[r2SCAN molecular dynamics] a-SiO2 bearing 4.1 Si–CH3 groups per nm², one impact of a neutral 25 eV H atom, incident along the normal, on a line that passes 0.98 Å from H 1.2 Å above the top and 1.54 Å from H 1.4 Å above the top, slab at 0 K, depths below the host's highest atom, negative above it (remark: the slab is thin for this impact; one trajectory, not a mean; a learned potential made the glass): projectile depth at 0.1 fs = -3.88 Å, projectile depth at 1 fs = -3.25 Å, projectile depth at 2 fs = -2.63 Å, projectile depth at 2.9 fs = -2.00 Å, projectile depth at 3.8 fs = -1.37 Å, projectile depth at 4.7 fs = -0.75 Å
[PW6B95-D3(BJ)//ωB97X-D3(BJ)] gas-phase abstraction pathway from AlF3 + GeH3 to AlF2 + GeH3F: enthalpy change from reactants to products at 298 K = 106.4 kJ mol⁻¹